Formula  Space group  Theory  Result
C10H2I2O2S2  P21/c  r²SCAN+rVV10  ΔE(VB1–VB2) 0.00 eV
NbPtCuZn  F-43m  r²SCAN  N(E_F) with SOC 0.20 per eV per atom; cohesive energy with SOC 4.57 eV per atom
NaTl-type LiCd  -  r²SCAN  mean atoms-in-molecules (AIM) basin volume for Li 4.0 Å^3; mean atoms-in-molecules (AIM) basin volume for Cd 33.1 Å^3
Y8MgNi2Al  Imm2  r²SCAN  size of the Al NMR quadrupolar coupling C_Q 3.01 MHz; highest pure quadrupole resonance frequency of aluminum 0.904 MHz